Calculated properties

| formula | space group | case | method | result |
|---|---|---|---|---|
| BaOs4Sb12 | Im-3 | - | BEEF-vdW | average DOS within approximately ±0.4 eV of the Fermi level 0.734 states/eV per atom |
| As4La2Ni3Pt | C222 | - | LDA | average DOS within approximately ±0.4 eV of the Fermi level 0.500 states/eV per atom |
| Hf2RhTi3 | R-3m | - | r²SCAN+SOC | average DOS within approximately ±0.4 eV of the Fermi level 1.191 states/eV per atom |
| C8P4Sn4Ti15W | P3m1 | - | HSE06 | average DOS within approximately ±0.4 eV of the Fermi level 0.275 states/eV per atom |
| IrO5W | Amm2 | neutral missing O atom (V_O) (next to 1 Ir and 1 W), 28-site supercell | r2SCAN | average DOS within approximately ±0.4 eV of the Fermi level 0.289 states/eV per atom |
| Ge4La3Pt2 | C2/m | Lu replacing La (Lu_La) (site 2 of 2), doped with 11.1% lutetium | HSE06 | average DOS within approximately ±0.4 eV of the Fermi level 0.392 states/eV per atom |
| Zr3TaN2 | Cmcm | - | r2SCAN | average DOS within approximately ±0.4 eV of the Fermi level 0.409 states/eV per atom |
| Lu6O12Ru | R-3 | neutral interstitial F (F_i), 38-site supercell | HSE06 | average DOS within approximately ±0.4 eV of the Fermi level 0.033 states/eV per atom; spin polarization near the Fermi level 60.77 %; total spin magnetic moment of the cell 5 μ_B; largest atomic spin magnetic moment 1.916 μ_B |